First-principles data

| compound | space group | system | functional | remark | result |
|---|---|---|---|---|---|
| Pt2Sn5 | R-3m | - | DFT-HSE06 | - | DOS within ~0.2 eV of EF 0.316 states/eV per atom |
| Ti2NbMo5 | I4/mmm | - | rVV10 | - | DOS within ~0.4 eV of EF 1.018 states/eV per atom |
| trigonal YSc4InN6 | P-3m1 | neutral H_{i} center, calculated in a cell of 36 atoms | DFT-r2SCAN | - | largest displacement of a host atom 0.136 Å |
| tetragonal TiSn2O6 | P4_2/mnm | N_{O} center (site 2 of 2), on 1 of 24 sublattice sites | DFT-r2SCAN | - | substitution energy 4.73 eV |
| orthorhombic YRuSn2 | Cmcm | - | PET-OMat-S (machine-learned potential) | - | mean atomic volume 22.0 Å^3/atom |
| monoclinic Pd2NiSi4 | C2/m | - | DFT-r2SCAN | - | mean atomic volume 14.8 Å^3/atom |
| tetragonal MgGa2Te4 | I-4 | Br_{Te} center, on 1 of 20 sublattice sites | DFT-HSE06 | - | calculated largest Eg near the Fermi energy 1.678 eV; calculated energy gap between occupied and unoccupied states 0.000 eV |
| monoclinic AgNCO | P2_1/m | - | DFT (LDA) | doubtful | effective mass of electrons 2.25 m_e |